Within OFR2, Ta4Nb4Pb (No. 44) (remark: doubtful: it includes the strain energy of another functional's geometry) is found to have a ΔE_f of 0.1 eV/atom.

Within BLYP, BaZn2Bi2 (I4/mmm) is found to have a ΔE_f of -0.4 eV/atom.

Within DFT-PBEsol, Mg4MoW3N8 (Imm2) is found to have a ΔE_f of -1.1 eV/atom.

Within PET-MAD-S 1.6 (machine-learned potential), Mg2CdHg2Te5 (No. 21) is found to have a ΔE_f of -0.6 eV/atom.

Ta4Pt (I4/m) was studied in DFT-PBEsol, where its ΔE_f equals -0.3 eV/atom.

Within DFT-HSE06, chalcopyrite BeGeAs2 is found to have a ΔE_f of -0.3 eV/atom.

Ag3Cu (P4/mmm) was studied in DFT-HSE06 (remark: doubtful: it includes the strain energy of another functional's geometry), where its ΔE_f equals 0.0 eV/atom.

Within rMS-RPBEl, Y2Cu2Ga (C2/c) (remark: doubtful: it includes the strain energy of another functional's geometry) is found to have a ΔE_f of -0.4 eV/atom.

Within vdW-DF-C09, Ir3WO8 (No. 71) (remark: doubtful: it includes the strain energy of another functional's geometry) is found to have a ΔE_f of -1.3 eV/atom.

When ThCl4 (I41/a) is measured, the formation enthalpy is -1186.8 kJ/mol, or -2.4601 eV/atom (tetragonal, 298 K). ThCl4 (I41/a) was studied in DFT-HSE06, where its ΔE_f equals -2.4 eV/atom.

Within DFT-HSE06, AgRh5Co6Al4 (No. 8) (remark: doubtful: it includes the strain energy of another functional's geometry) is found to have a ΔE_f of -0.6 eV/atom.

Ni2Nb4S8Te3Se (No. 1) was studied in rVV10, where its ΔE_f equals -0.8 eV/atom.

Within DFT-r2SCAN, MoWCoNi2Si4 (Cm) is found to have a ΔE_f of -0.1 eV/atom.

SrMg2InGe (No. 107) was studied in PET-OMat-S (machine-learned potential), where its ΔE_f equals -0.4 eV/atom.

Within DFT-HSE06, Al4Co4Ni4Cu3Ag (No. 71) (remark: doubtful) is found to have a ΔE_f of -0.2 eV/atom.

Within DFT-r2SCAN, MgCoGa2 (No. 14) is found to have a ΔE_f of -0.2 eV/atom.